Computed values

Formula & Case & Functional & Remark & Incorporation energy (negative if favourable) [eV] \\
\hline
bare GaSb(110) & reaction Bi (adatom) + Sb (top layer) → Bi (top layer) + Sb (adatom) (incorporation of an adatom), 1.58 nm² cell & RPBE//r²SCAN+rVV10 & not checked against measurements & 0.21 \\
clean Si(001)-2×1, with its top layer of Sb & reaction N (adatom) + Sb (top layer) → N (top layer) + Sb (adatom) (incorporation of an adatom), 2.36 nm² cell & r²SCAN+rVV10 & not checked against measurements; includes a rearrangement of the surface & -2.23 \\
clean GaP(110) & reaction Bi (adatom) + P (top layer) → Bi (top layer) + P (adatom) (incorporation of an adatom), 1.25 nm² cell & HSE06-D3(BJ)//r²SCAN+rVV10 & not checked against measurements & 0.91 \\
clean InAs(110) & reaction Zn (adatom) + In (top layer) → Zn (top layer) + In (adatom) (incorporation of an adatom), 1.57 nm² cell & rev-vdW-DF2//r²SCAN+rVV10 & not checked against measurements & -0.49 \\